Simulation summary

Formula	Space group	Theory	Shortest Mg–neighbor distance in the first coordination shell [Å]	Maximum distance from Mg to its first-shell neighbors [Å]
Mg2ScPd2	C2/m	PBEsol	2.720	3.376
KMgCuS<sub>2</sub>	P2/c, No. 13	r2SCAN	2.478	2.486